First-principles data

Compound & Space group & System & Functional & Remark & Result \\
\hline
C & Fd-3m & point defect Nb_C, total spin moment of 0 μB in the +1 charge state and 1 μB in the 0 charge state & r2SCAN meta-GGA & such values missed their lab check & reorganization energy in charge state +1, from the optimized geometry of charge state 0 0.52 eV; HR factor, q = +1, starting at the q = 0 geometry 14; ħΩ (charge +1, +1/0 configuration coordinate) 37 meV; reorganization energy in charge state 0, from the optimized geometry of charge state +1 0.76 eV; HR factor, q = 0, starting at the q = +1 geometry 30; ħΩ (charge 0, +1/0 configuration coordinate) 26 meV \\
α-Al2O3(0001) (hydroxylated, bridging OH: 15.3 nm⁻²) & - & band of the bend of OH bonded to two Al and Hf (the lower in wavenumber of 2 such; 2 modes per cell) at the reacting site after the step O-H* + HfBr4 → O-HfBr3* + HBr, slab model with a cell area of 1.4 nm² & rev-vdW-DF2 & not checked against measurements; the product may have lower forms & infrared intensity per cell for polarization perpendicular to the surface 15 km/mol \\
magnesium zinc selenide MgZn7Se8 & F-43m & point defect As_i, ordered phase of the alloy & HSE06 hybrid DFT & a lower state may be missing; the guest may have taken a host atom's site; a further charge may be stable; this method missed its lab check & highest stable charge state 3 e \\
Ge & Fd-3m & Ti on Ge's site at the Lomer edge dislocation, Burgers vector 1/2⟨110⟩, line along ⟨110⟩, glide plane (001), core structure: 5/7 ring, one defect per 16.1 Å of line & r2SCAN meta-GGA & the crystal between the cell's cores is strongly sheared & shortest interatomic distance to Ti at the core in charge state 0 2.52 Å; q_Löwdin(Ti) at the dislocation core, defect charge q = 0 0.87 e; distance of the lowest-energy site from the dislocation core centre, charge state 0 4.8 Å; excess Voronoi volume of its most stable site in the clean dislocation core, for charge state 0 2.5 % \\
gas-phase abstraction Cu(P(CH3)3)(acac) + OH → Cu(P(CH2)(CH3)2)(acac) + H2O & - & acac: acetylacetonate & PW6B95-D3(BJ)//ωB97X-D3(BJ) & the same calculation in ωB97M-V missed its lab check on transition metals' reaction enthalpies & 298 K reaction enthalpy -83.2 kJ mol⁻¹ \\
amorphous ternary oxide containing gallium and zinc in a mole ratio of 1 to 5 & - & O atom (bonded to 1 Ga and 3 Zn; 3.45 Å from the defect) at an O vacancy holding one H (charge -1; as H on metal; the missing O was bonded to 4 Zn; nearest metals Zn at 1.6 Å, Zn at 1.8 Å, Zn at 2.1 Å, Zn at 2.3 Å and Zn at 3.1 Å) & HSE06 on r2SCAN geometries & such values missed their lab check; a learned potential made the glass; it may ionize in a larger cell; metals trap two of the electrons, and in HSE06 such forms are almost never as stable as charge +1 & ¹⁷O quadrupolar coupling constant C_Q 3.55 MHz \\
amorphous phase of In-Ga-Zn-O with 1:2:1 cation stoichiometry & - & O atom (neighbours Ga at 1.84 Å (which has 4 O), Ga at 1.89 Å (4 O), Zn at 2.01 Å (4 O); H at 2.19 Å; 2.19 Å from the defect) at interstitial H (charge -1; as H on metal; nearest metals In at 1.7 Å, Ga at 1.8 Å, Ga at 2.5 Å, Zn at 3.1 Å and Ga at 3.4 Å) & r2SCAN ΔSCF & not checked against measurements; a learned potential made the glass; usually not the lowest form at this charge; includes a lasting rearrangement of the glass; without the cell's charged background, about 0.2 eV higher per unit of positive charge & O 1s BE shift vs. mean O BE of the defect-free film -0.47 eV \\
SnH2Cl2 + BH3 → SnH3Cl + BH2Cl TS (ligand exchange, gas phase) & - & on the singlet surface & ωB97X-D3(BJ) & - & absolute value of the imaginary frequency 119 cm-1; additional inter-reactant Sn–B bond distance 2.73 Å; Mayer bond index of the additional Sn–B bond joining the two reactants 0.16; Hirshfeld charge of the first reactant fragment 0.21 e \\
(V_N + Cl) near the interface of GaN(1-100) with overlying SiO2 & - & d_int = 0.5 Å (in GaN, from interface #1) & HISS & one site in one model; the defect moves or rebonds away from this site; includes a wider rearrangement of the stack; not checked against measurements & final-minus-initial energy of the passivation reaction, exchanging atoms with molecular Cl2, at EF = Ev + Eg/2 of GaN -1.80 eV; passivation reaction energy (negative if exothermic) from HCl, releasing 1/2 H2, Fermi level at mid-gap of GaN -0.78 eV \\
monolayer SiTe in the SnS structure & - & whole-cell coherent switching, frozen lattice & HSE06 on r2SCAN+rVV10 geometries & not checked against measurements; not at this method's own saddle & polarization switching barrier 120.90 meV per 4-atom cell \\
h-BN & P63/mmc & Al on B's site next to Be on B's site, at the measured lattice, charge +1, spin 1, about C1 symmetry, nucleus: N with 2 B at 1.42 Å and 1 Be at 1.55 Å, 2.54 Å from the atom with the most spin & r2SCAN on HSE06 geometries & in a test radical the isotropic part was over 25% off the all-electron value & isotropic ¹⁴N hfcc 7.61 MHz; axial part b of the ¹⁴N hyperfine interaction (A∥ = a_iso + 2b) 3.88 MHz \\
substitutional Cl on the O site in amorphous Ga-Zn-O (Ga:Zn = 1:2) & - & avg. over sites & HISS & a learned potential made the glass; not checked against measurements & Fermi level, counted upwards from the conduction band minimum, at which the ion takes two electrons and parts into a neutral O vacancy and a distant ion (charge +1) -0.27 eV \\
otherwise clean Si(001)-2×1 & - & reaction CH3* → CH2* + H* (decomposition of an adsorbed fragment; the group's H moves to a surface Si atom that is bonded to its site, and its C atom bonds to a surface Si atom that is bonded to its site) at neighbouring atoms of two dimers in one row (Si-CH3 and Si-H), computational cell spanning 2.36 nm^2 & HSE06-D3(BJ)//r2SCAN+rVV10 & r2SCAN+rVV10 missed its lab check on barriers; a state with two lone dangling bonds may have a lower, spin-polarized form & activation energy 2.04 eV; reverse activation barrier Ea,r 1.80 eV \\
amorphous phase of In-Ga-Zn-O with 1:4:1 cation stoichiometry & - & Ga atom (bonded to 5 O; 3.37 Å from the defect) at an O vacancy holding one H (charge +1; as H on metal; the missing O was bonded to 1 In, 2 Ga and 1 Zn; nearest metals Ga at 1.8 Å, In at 2.3 Å, Ga at 2.8 Å, Zn at 2.9 Å and Zn at 3.2 Å) & r2SCAN meta-GGA & not checked against measurements; a learned potential made the glass; without the cell's charged background, about 0.2 eV higher per unit of positive charge; with the core hole its sign may differ & initial-state Ga 1s core-level binding energy shift relative to the Ga average in the defect-free film 0.17 eV; ΔEB(Ga 1s, initial state) with respect to the same site in the defect-free cell 0.23 eV \\
clean (2×2)-reconstructed InP(111)A surface & - & reaction Zn(CH3)2(g) → ZnCH3* + CH3* (dissociative adsorption; ZnCH3 goes to the P atom and CH3 to the In atom) at two bonded surface atoms (bare In and bare P), 1.80 nm² simulation cell & transition-state theory on rev-vdW-DF2//r2SCAN+rVV10 & r2SCAN+rVV10 missed its lab check on barriers & log10 r (r in s⁻¹ per free site), from the gas phase at 1 Torr and 400 °C 2.4; log10 r (r in s⁻¹ per free site), from the gas phase at 1 Torr and 550 °C 2.3; log10 r (r in s⁻¹ per free site), from the gas phase at 1 Torr and 700 °C 2.2; lg(k/s⁻¹), adsorbed state → TS, at 400 °C 10.7; lg(k/s⁻¹), adsorbed state → TS, at 550 °C 11.0; lg(k/s⁻¹), adsorbed state → TS, at 700 °C 11.1 \\
Ge–Si bond oxidation by aqueous H2O2/HCl in the GeH2(OH)-SiH3 cluster model of SiGe & - & 1 mol dm⁻³ preassociated etchant, 3 further water molecules treated explicitly, oxidation in more than one elementary step & ωB97M-V/C-PCM//B3LYP-D4 & this method missed its lab check; in ωB97M-V/SMD it lies below a neighboring minimum, so is no barrier from that side & relative Gibbs energy of TS1 (Si-O bond forming and H transfer, 25 °C, separated reactants taken as zero) 49.7 kJ mol⁻¹ \\
β-Si3N4 & P6_3/m & (Al_Si–Si_N) defect complex, 3-fold Si-coordinated N site, mean distance 1.74 Å, total magnetic moment 0 μB for q = 0 and 1 μB for q = -1, metastable configuration for q = 0 & DD-r2SCAN & a lower electronic state was found; one charge is never the lowest (negative U); the pair isn't bound at some charges; such barriers missed their lab check, and real ones can be far lower & classical barrier for electron capture at charge state 0 (configuration-coordinate diagram) 1.35 eV; Eb (Marcus), electron capture, q = 0 0.91 eV; Marcus-theory energy barrier to hole capture, initial charge -1 0.90 eV \\
monoclinic HfO2 & P21/c & La on Hf's site, charge -1 & HSE06 (partly with r2SCAN force constants) + T-matrix & not checked against measurements; the defect's scattering is probably a little low; a charged defect's resonance can depend on the cell's size; the host's anharmonic force constants fit less well than usual & lowest phonon scattering resonance frequency (sharp or broad) from phase-shift analysis 3.0 THz \\
zircon-type ZrSiO4 & - & point defect H_i, charge 0, spin 1/2, about C1 symmetry, nucleus: Zr with 8 O at 2.16 to 2.34 Å and 1 H at 2.53 Å, with the most spin & PBEsol on HSE06 geometries & not checked against measurements; this charge is never the stable one & e²qQ/h (⁹¹Zr) -36.5 MHz \\
gas-phase dissociation AlMe2(NMe2)⁺ → AlMe2 + NMe2⁺ (rearranged) & - & - & ωB97M-V//ωB97X-D3(BJ) & not checked against measurements & dissociation energy at 0 K 2.20 eV \\
Si on C's site near the interface of nitrided SiO2 on the polar faces of 4H-SiC & - & 5.8 Å into the 4H-SiC from interface 2, the C face, (000-1), of 4H-SiC against nitrided SiO2, at a site bonded to 4 Si & HSE06 hybrid DFT & one site in one model; this method missed its lab check & effective correlation energy U (negative for negative-U behavior), charge state +1 0.56 eV \\
(101) surface of α-cristobalite SiO2 with a single-silanol density of 4.9 nm⁻² & - & W atom (in a molecule with no bond to the surface; bonded to 4 N) of intact adsorbed W(NtBu)2(NMe2)2, coverage 0.61 × 10¹⁴ cm⁻² & PBEsol ΔSCF on r2SCAN+rVV10 geometries & not checked against measurements; less sure for a transition metal in a compound & core-level W 4f7/2 binding-energy shift (relative to W bonded to 4 N in gaseous W(NtBu)2(NMe2)2) 0.59 eV \\
SiH3SiH2SiH2* on Si-terminated tetragonal WSi2(112) with W* preadsorbed at 18.5 nm⁻² & - & periodic surface cell of 1.24 square nanometres & rev-vdW-DF2 & this method missed its lab check on clean surfaces; an adsorbate has partly split; an adsorbed state may be short-lived; the layer is metastable & formation energy referenced to gas-phase SiH4 and H2 -5.87 eV; ΔE_ads relative to the clean surface (positive = weaker adsorption) -4.79 eV \\
clean Cu(110) & - & band of the antisymmetric deformation of CH3 bonded to N (4 modes per cell) at the reacting site after the step SiMe3(NMe2) → SiMe3* + NMe2*, slab model with a cell area of 1.1 nm² & rev-vdW-DF2 & such values missed their lab check in r2SCAN+rVV10; the product may have lower forms & intensity-weighted ⟨ν̃_harm⟩ 1443 cm-1 \\
amorphous ternary oxide containing indium and zinc in a mole ratio of 5 to 1 & - & In atom (bonded to 5 O; 3.22 Å from the defect) at interstitial H (charge -1; as a hydroxyl; nearest metals Zn at 2.6 Å, In at 2.6 Å, In at 2.7 Å, In at 2.8 Å and In at 2.8 Å) & r2SCAN meta-GGA & such values missed their lab check, which had only other elements; a learned potential made the glass; it may ionize in a larger cell; metals trap two of the electrons, and in HSE06 such forms are almost never as stable as charge +1; includes a lasting rearrangement of the glass; the sign means little, as η is near 1 & ¹¹⁵In NMR quadrupolar coupling parameter C_Q 126 MHz; EFG asymmetry parameter η 0.94 \\
amorphous SiO2 on amorphous InGaZnO4 & - & Zn atom (bonded to 3 O at 1.86 to 2.25 Å, 1 Zn at 2.59 Å and 1 Ga at 2.79 Å; 1.7 Å from the defect's centre; 0.8 Å into the amorphous InGaZnO4 from the interface) at an O vacancy (charge 0; 2.2 Å into the amorphous InGaZnO4 from the interface) in a stack & HSE06 ΔSCF & atoms' shifts narrowly missed their lab check; one small model of the interface & Zn 2p XPS peak shift toward higher binding energy from the average position inside the amorphous InGaZnO4 before the defect is introduced 0.27 eV \\
reaction [Sb(H2PO4)(OH)2(H2O)2] + H3PO4 ⇌ [Sb(H2PO4)2(OH)(H2O)] + 2 H2O in aqueous solution & - & ligand, in any protonation state: phosphate & PBE0-D3(BJ)/SMD//B3LYP-D4 with no outer waters & not checked against measurements, and ωB97M-V/SMD's mean absolute error on binding constants is 9.3 log units & log Keq at 25 °C 5.0 \\
reaction Pt(CH2CHCH2)2(g) → Pt(s) + 7/4 CH2CCH2(g) + 3/4 CH4(g) & - & - & rev-vdW-DF2 & this method missed its lab check, putting depositions too far uphill & reaction energy (electronic) 0.64 eV; free energy change of the reaction at 200 °C, 1 bar of each gas -0.70 eV; free energy change of the reaction at 300 °C, 1 bar of each gas -0.95 eV; free energy change of the reaction at 400 °C, 1 bar of each gas -1.19 eV \\
4H-SiC & - & (B_Si–F_C) defect complex, 4H host, Si-sublattice h site and C-sublattice k site, +1 charge state, spin-1/2, near-C1 symmetry & PBEsol on HSE06 geometries & this charge is never the stable one & total spin population on the B atoms 0.06 electrons; total spin population on the C atoms 0.22 electrons; total spin population on the F atoms 0.10 electrons; total spin population on the Si atoms 0.62 electrons \\
orthorhombic Hf0.5Zr0.5O2 sandwiched between W(001) electrodes with 6.0 additional O atoms/nm² & - & interstitial F (2.5 Å into the orthorhombic Hf0.5Zr0.5O2 from the electrode's outer plane that the polarization points towards; nearest its centre are F at 0.0 Å, Zr at 2.1 Å and Zr at 2.1 Å) in a stack & PBEsol on r2SCAN geometries & atoms' shifts narrowly missed their lab check; one small model of the interface; the stack has a lower, rebuilt form; includes a wider rearrangement of the stack & defect-induced ΔEB(Zr 3d) (initial state, one atom 2.1 Å from the defect center, lower of 2 distinct values there) -0.19 eV; defect-induced ΔEB(Zr 3d) (initial state, one atom 2.1 Å from the defect center, higher of 2 distinct values there) 0.09 eV; initial-state O 1s XPS shift produced by the defect at a single atomic site 2.5 Å from its center -0.11 eV; mean initial-state O 1s core-electron binding energy shift (ΔCEBE) induced by the defect on 2 atoms lying 2.6 Å from its centre -0.10 eV; initial-state O 1s XPS shift produced by the defect at a single atomic site 2.7 Å from its center -0.29 eV; defect-induced ΔEB(O 1s) (initial state, one atom 2.8 Å from the defect center, lower of 2 distinct values there) -0.42 eV \\
rhodium silicide RhSi & Pnma & dissolved Cr, element-rich limits at μi = μi(pure element) or where a vacancy formation energy reaches zero, other compounds neglected & RPBE on r2SCAN geometries & not checked against measurements & equilibrium activation energy for diffusion by the interstitial mechanism, relative to its most stable site (Rh-rich limit) 2.74 eV; equilibrium activation energy for diffusion by the interstitial mechanism, relative to its most stable site (Si-rich limit) 3.98 eV \\
baddeleyite (ZrO2) & - & (Ca_Zr–Cl_O) defect complex, charge -2, spin 1/2, on the O site with 3 Zr at a mean 2.09 Å, about C1 symmetry, nucleus: Zr with 7 O at 2.07 to 2.29 Å, 3.11 Å from the atom with the most spin & DD-PBE0 on HSE06 geometries & hardly checked against measurements for such a metal; much of the isotropic part may be the PAW potential's error; the isotropic part is numerically unsure by about 3 MHz; the orbital term is left out, and may be large; the isotropic part lacks core polarization & ⁹¹Zr isotropic hyperfine coupling constant 34.0 MHz \\